First-principles data

DFT-PBEsol gives BiInGa2O6 (R3) an orientationally averaged effective hole mass (harmonic average) of 2.019 mₑ.